We ran DFT-r2SCAN on the (011) surface of La8PtUTa6O32 (space group P1) (remark: may be polar) and found that its surface energy is 1.23 J/m².

When the (10-1) AlGe2Pt4Si surface (space group P2_1) is calculated with DFT-r2SCAN, the surface energy is 1.24 J/m².

We ran r2SCAN+rVV10 on the (211) Ca4S3Te surface (space group P2_1/m) and found that its surface energy is 0.53 J/m².

We ran DFT-r2SCAN on the (-122) AlGe3O9Sc surface (space group P-1) and found that its surface energy is 1.38 J/m².